MnIr<sub>2</sub> [Cmmm], no spin by r²SCAN → computed bandgap energy 0.00 eV
ScGa<sub>3</sub>N<sub>4</sub> [Cm] by HSE06 → computed bandgap energy 3.39 eV
TiSi2O6 [C2/c] by HSE06 → computed bandgap energy 6.16 eV
NaZnPO4 [P21/c] by HSE06 → computed bandgap energy 5.93 eV
Ba<sub>2</sub>CaO<sub>3</sub> [P-3m1] by HSE06 → computed bandgap energy 3.65 eV
CuCrHfSe<sub>4</sub> [Imma] by r²SCAN → computed bandgap energy 0.26 eV
Sc<sub>5</sub>Pb<sub>3</sub> [P6<sub>3</sub>/mcm] by PBEsol → computed bandgap energy 0.00 eV
PbHgS [P2<sub>1</sub>/m] by r²SCANh → computed bandgap energy 1.18 eV
Ag<sub>9</sub>GaSe<sub>6</sub> [P2<sub>1</sub>3] by HSE06 → computed bandgap energy 0.66 eV
Ag<sub>2</sub>TiTeO<sub>6</sub> [R3] by HSE06 → computed bandgap energy 2.64 eV
spinel NiRh<sub>2</sub>S<sub>4</sub> by r²SCAN+rVV10 → computed bandgap energy 0.00 eV
Bi3VO7 [P-1] by HSE06 → computed bandgap energy 3.84 eV